gaseous Ru(dmpd), name: (2,4-dimethylpentadienyl)ruthenium by r²SCAN-D4//ωB97X-D3(BJ) => quartet-state electronic energy with respect to the doublet state 0.22 eV
a-InGaZnO4, O atom (bonded to 2 In and 1 Ga; 2.87 Å from the defect) at an O vacancy holding one H (charge +1; as H on metal; the missing O was bonded to 2 In and 1 Ga; nearest metals Ga at 1.9 Å, In at 2.1 Å, In at 2.7 Å, In at 3.5 Å and In at 3.6 Å) by r²SCAN (remark: such values missed their lab check; a learned potential made the glass) => ¹⁷O QCC (C_Q) 5.44 MHz, EFG tensor asymmetry 0.48
β-Si3N4(0001) (6.0 NH2/nm², 6.0 NH/nm²), Si atom (in C2H6ClSi; bonded to 2 C and Cl, and to N of the surface) of the adsorbed product of the step N-H* + SiMe3Cl → N-SiMe2Cl* + CH4, θ = 0.67 nm⁻² by r²SCAN+rVV10 (remark: the product may have lower forms) => length of the Si–C bond 1.86 Å, length of the Si–Cl bond 2.11 Å, bond length between adsorbate Si and surface N 1.70 Å, vertical distance above the highest heavy atom of the adsorbate-free surface 1.7 Å
amorphous SiO2 with 4.1 OH per nm², reaction O-[C4H12NSi]* + Mo(NtBu)2(NMe2)2 → O-Mo(NtBu)2(NMe2)* + [C4H12NSi]NMe2 (Mo(NtBu)2(NMe2)2 = bis(tert-butylimido)bis(dimethylamido)molybdenum) at a full inhibitor layer of bis(dimethylamino)dimethylsilane (bound by SiMe2(NMe2)2 + H* → SiC4H12N* + C2H7N; 2.1 per nm²), 1.45 nm² cell by r²SCAN+rVV10 (remark: not checked against measurements; one patch of a glass that a learned potential made; the slab has a lower form) => reaction energy from the separated reactants to the adsorbed products 0.53 eV, overall reaction energy, separated reactants to separated products 0.18 eV
Si(100)-(2×1), with one H on each dimer atom, etch step (*Si)2(*SiH)GeF + HF(g) + H2O(g) → (*Si)2GeF2 + *SiH2 + H2O(g) (HF breaking the Ge-Si dimer bond, with H2O as the proton's relay; Ge in place of the reacting Si atom), 1.18 nm² cell by ωB97M-V//r²SCAN+rVV10 (remark: r2SCAN+rVV10 missed its lab check on barriers) => E(TS) − E(adsorbed state) 1.71 eV, transition state energy with respect to the separated reactants 0.81 eV, E_a,rev (from the adsorbed products) 1.89 eV
fragmentation of adsorbed SiClN(CH3)2 into N(CH3)2 and SiCl adspecies on Si-terminated Mo3Si(110) by harmonic transition-state theory on rev-vdW-DF2 (remark: this method missed its lab check on barriers) => base-10 logarithm of the forward reaction rate constant in s⁻¹ at 200 °C 5.7, base-10 logarithm of the forward reaction rate constant in s⁻¹ at 300 °C 7.0, base-10 logarithm of the forward reaction rate constant in s⁻¹ at 400 °C 7.9, log10 k_b (s⁻¹ per site, unit coverages) at 300 °C 9.1
Mo (Im-3m, no. 229), compressive loading in the [100] direction, uniaxial stress state by r²SCAN => true compressive stress at 0.8% compression 3.29 GPa, true compressive stress at 2% compression 8.59 GPa, true compressive stress at 4% compression 18.0 GPa, true compressive stress at 6% compression 27.8 GPa, true compressive stress at 8% compression 36.7 GPa, true compressive stress at 10% compression 41.2 GPa
GaP (F-43m, no. 216), shear displacement of 1/2[1-10] across the (111) slip plane, on the shuffle plane, hole density n_h = 2×10²⁰ /cm³ (free carriers) by HSE06 on r²SCAN geometries (remark: not checked against measurements) => unstable stacking fault energy γ_usf with relaxation only normal to the slip plane 1572 mJ/m²
H-terminated Si0.5Ge0.5(100)-(2×1) (one H per dimer atom) after addition of 3.3 HF per nm², recoil ejection of SiF3 from the surface, 4.517 eV center-of-mass recoil of SiF3 along the outward normal, with its Si atom 1.40 Å below the highest atom and 1 Si-Ge bond to the substrate, cell area 1.22 nm², T = 0 K, one trajectory by r²SCAN molecular dynamics => m(SiF3) within the atomic spheres at t = 16.3 fs 0.00 μB, m(SiF3) within the atomic spheres at t = 34.3 fs 0.00 μB, m(SiF3) within the atomic spheres at t = 55.3 fs 0.00 μB, m(SiF3) within the atomic spheres at t = 80.8 fs 0.00 μB, m(SiF3) within the atomic spheres at t = 115.3 fs 0.32 μB, m(SiF3) within the atomic spheres at t = 164.8 fs 0.43 μB
a free-standing (001) film of 5 cation layers cut from non-polar orthorhombic (Pbcn) HfO2, indexed on a 4.9 × 5.7 × 5.2 Å cell, bare by PBEsol on r²SCAN+rVV10 geometries (remark: not checked against measurements) => surface formation energy (mean of both faces) 1.68 J m⁻², energy above the bulk monoclinic (P21/c) polymorph 718.5 meV per cation, polymorph energy of the bulk from which the slab was cut, measured from the monoclinic (P21/c) bulk 133.1 meV per cation, magnitude of the vacuum-level step across the film 0.00 eV
amorphous Al2O3 with 7.2 OH/nm², reaction O-H* + MoOF4 → O-MoOF3* + HF at a full inhibitor layer of bis(dimethylamino)dimethylsilane (bound by SiMe2(NMe2)2 + H* → SiC4H12N* + C2H7N; 1.8 per nm²), at a gas pressure of 10 Pa, in a 1.11 nm² simulation cell by transition-state theory on optB88-vdW//r²SCAN+rVV10 (remark: not checked against measurements; a higher saddle may lie on the way; one patch of a glass that a learned potential made; the slab has a lower form; with estimated vibrations) => Arrhenius activation energy at 400 °C, relative to the adsorbed state 0.41 eV, log10 of the surface reaction rate constant relative to the adsorbed state, k in s⁻¹, T = 400 °C 10.2, log10 of the rate constant of the reverse reaction in s⁻¹ at 400 °C 10.4, log10 of the reactive uptake coefficient at 400 °C 0.0
(In, Cl) co-doped rutile TiO2 with 1 In replacing Ti and 1 Cl replacing O in 8 formula units, lowest-energy ordering found, stress-free Cm structure, ideal rutile setting with a ≤ b, clamped single-domain response at 0 K by GGA-PBEsol (remark: the same calculation in r2SCAN+rVV10 missed its lab check; the cell is polar, so this may be a frozen ferroelectric's response; undoped rutile TiO2 comes out much too soft) => min. principal dielectric constant (static) 22.2, intermediate principal static dielectric constant 49.6, highest principal value of the static permittivity tensor 176
Ti on Si's site in a stack of amorphous SiO2 between Ru(0001) electrodes with 1.1 more O per nm², z = 2.6 Å from the electrode's outer plane, interface 1, 4 O coordination, 10.5×10¹³ cm⁻² by HSE (remark: one site in one model; run without spin; a hybrid's energy for a metal is a doubtful reference; not checked against measurements) => formation energy at the electrode's Fermi level (against hcp Ti and Si) -1.19 eV
tetragonal LaC2 (I4/mmm), r2SCAN structure by GGA-PBEsol => G/A (ballistic) across (001) 0.694 ×10¹⁵ S/m², G/A (ballistic) across (100) 0.565 ×10¹⁵ S/m², G/A (ballistic) across (110) 0.531 ×10¹⁵ S/m², G/A (ballistic) across (101) 0.602 ×10¹⁵ S/m², G/A (ballistic) across (111) 0.560 ×10¹⁵ S/m²
cubic In2O3, Si_In-O_i complex, charge +2, spin 1/2, on the In site with 6 O at a mean 2.19 Å, about C1 symmetry, nucleus: In with 6 O at 2.07 to 2.49 Å, 3.09 Å from the atom with the most spin by r²SCAN on HSE06 geometries (remark: the sign means little, as η is near 1) => C_Q(¹¹⁵In) -86.4 MHz
RuAl (Pm-3m), H trapped at a vacancy of Ru, H next to 1 Ru, including the vacancy's formation, H taken from H2 gas, removed Ru referred to the pure element by r²SCAN (remark: not checked against measurements) => solution energy E_sol excluding zero-point energy 1.62 eV, ZPE-corrected solution energy 1.67 eV
aqueous-phase Nb–N bond scission by F⁻ in the model cluster NbO(OH)2-NHNbO(OH)2 for the oxidised surface of niobium nitride, explicit solvation by 3 further H2O, 1 mol dm⁻³ etchant, mechanism in which the metal first coordinates the new ligand by ωB97M-V/SMD//B3LYP-D4 (remark: this method missed its lab check; the vibrations don't confirm a saddle; includes the metal's uptake of water; the metal may hold too few waters; forms with a further bridge, which can be much lower, were left out) => G_rel(TS2) at 25 °C (Nb–N bond rupture, isolated reactants = 0) -43.1 kJ/mol
gaseous AsH2(SiH3), name: (silyl)arsine by binary-encounter-Bethe (BEB) theory on Hartree-Fock orbitals with an ωB97M-V threshold (remark: not checked against measurements) => total ionization cross section at an incident electron energy of 10 eV 0.0647 Å², total ionization cross section at an incident electron energy of 12 eV 0.552 Å², total ionization cross section at an incident electron energy of 15 eV 1.94 Å², total ionization cross section at an incident electron energy of 20 eV 4.39 Å², total ionization cross section at an incident electron energy of 30 eV 7.43 Å², total ionization cross section at an incident electron energy of 50 eV 9.19 Å²
(La, Al) co-substituted perovskite CaTiO3 (4 La on Ca sites and 4 Al on Ti sites per 8 formula units), one SQS realization, zero-stress geometry, s.g. P1, a ≤ b ≤ c in pseudocubic notation by PBEsol on r²SCAN+rVV10 geometries (remark: not checked against measurements) => site-averaged aa component of the Ca Born effective charge tensor 2.59 e, mean Ca BEC along b 2.68 e, average c-axis Born charge of calcium 2.65 e, site-averaged aa component of the La Born effective charge tensor 4.16 e, mean La BEC along b 4.24 e, average c-axis Born charge of lanthanum 4.27 e
gas-phase dissociation AlH2Me⁻ → AlH2 + CH3⁻ by ωB97M-V//ωB97X-D3(BJ) (remark: not checked against measurements) => dissociation energy at 0 K 3.58 eV
amorphous In-Zn oxide (In:Zn = 1:5), O atom (bonded to 3 Zn; to 4 Zn without the defect; 2.55 Å from the defect) at an O vacancy holding one H (charge +1; as H on metal; the missing O was bonded to 1 In and 4 Zn; nearest metals Zn at 1.8 Å, Zn at 2.2 Å, In at 2.2 Å, Zn at 2.6 Å and Zn at 2.7 Å) by r²SCAN (remark: not checked against measurements; a learned potential made the glass; without the cell's charged background, about 0.2 eV higher per unit of positive charge; with the core hole its sign may differ) => initial-state contribution to the O 1s binding energy shift from the average over O atoms in the defect-free film -0.44 eV, initial-state O 1s core-level binding energy shift relative to the same atom in the defect-free structure -0.29 eV
Ni substituting for Al at the metastable form of the coincidence interface of NiAl(110) with N-terminated wurtzite AlN(000-1), substituting on the most open Al site, one antisite atom per 0.93 nm², matched at 8:11 surface cells, rotated by 12.4°, AlN strained by 3.7% and -2.7% by r²SCAN (remark: not checked against measurements; an idealized interface, with no sites tried inside the AlN; the clean interface may be only metastable) => E_seg relative to a substitutional site in bulk NiAl (negative if bound) 0.44 eV
RP-phase Sr3Ti2O7, pseudomorphic (001) layer, equibiaxial strain -1%, crystal symmetry I4/mmm by DD-PBE0 on r²SCAN+rVV10 geometries (remark: not checked against measurements) => computed E_g 3.66 eV
pristine ruthenium (0001) substrate, C atom (bonded to 3 H and C; C-C 1.51 Å) of intact adsorbed Si(OEt)4, θ = 0.99 nm⁻² by PBEsol ΔSCF on r²SCAN+rVV10 geometries (remark: not checked against measurements; a charge-transfer final state, so the main line may lie higher) => core-level C 1s binding-energy shift (relative to C bonded to 3 H and C in gaseous Si(OEt)4, after adding the adsorbate-free surface's work function) 1.34 eV